Calculated properties

We ran r2SCAN on HSE06 geometries on a silicon-for-hafnium substitution in monoclinic hafnium dioxide (charge -1, spin 1/2, about C1 symmetry, nucleus: Si with 3 O at 1.67 to 1.70 Å, part of the defect and with the most spin) and found that its N↑ − N↓ in the atom's Voronoi cell is 0.612 electrons. When a vacancy of C in 4H-SiC in P63mc (4H polytype, charge -1, spin 1/2, on the quasi-cubic site of C, about Cs symmetry, nucleus: Si with 4 C at 1.88 to 1.90 Å, 3.11 Å from the atom with the most spin, mean of 2 alike) is calculated with DD-PBE0 on HSE06 geometries, the N↑ − N↓ in the atom's Voronoi cell is 0.019 electrons. We ran DFT-HSE06 on a substitutional silver impurity in Si (elemental silicon) (charge 0, spin 1/2, about Cs symmetry, nucleus: Si with 3 Si at 2.33 to 2.35 Å and 1 Ag at 2.47 Å, with the most spin, mean of 2 alike) (remark: not the lowest state that a search found; not HSE06's ground state; may be spin-contaminated; sensitive to the k-mesh) and found that its N↑ − N↓ in the atom's Voronoi cell is 0.255 electrons, its s contribution to the site's PAW-sphere spin magnetisation is 0.015 electrons, its site-projected net spin of p character (PAW sphere) is 0.099 electrons and its d contribution to the site's PAW-sphere spin magnetisation is 0.001 electrons. When a sulfur-for-oxygen substitution in low quartz (silicon dioxide) (charge +1, spin 1/2, about C1 symmetry, nucleus: Si with 3 O at 1.58 to 1.59 Å and 1 S at 2.17 Å, 2.17 Å from the atom with the most spin, mean of 2 alike) is calculated with DFT-HSE06, the N↑ − N↓ in the atom's Voronoi cell is -0.003 electrons, the s contribution to the site's PAW-sphere spin magnetisation is -0.002 electrons, the site-projected net spin of p character (PAW sphere) is -0.006 electrons and the d contribution to the site's PAW-sphere spin magnetisation is -0.002 electrons. When a nitrogen vacancy adjacent to a carbon-for-silicon substitution in beta-trisilicon tetranitride (charge -2, spin 1/2, on the N site with 3 Si at a mean 1.74 Å, about C1 symmetry, nucleus: Si with 3 N at 1.80 to 2.03 Å and 1 C at 1.97 Å, 1.97 Å from the atom with the most spin) is calculated with DD-PBE0 on HSE06 geometries, the N↑ − N↓ in the atom's Voronoi cell is 0.019 electrons.